DFT (r2SCAN) predicts that YbRu4B4 (I41/acd) has a number of 5d electrons per ytterbium atom in filled states of 1.9, a DOS-weighted average of E − EF over occupied Yb 5d states of -3.94 eV, a number of 4f electrons per ytterbium atom in filled states of 13.4, a DOS-weighted average of E − EF over occupied Yb 4f states of -1.09 eV, a number of 4d electrons per ruthenium atom in filled states of 7.2 and a DOS-weighted average of E − EF over occupied Ru 4d states of -2.89 eV.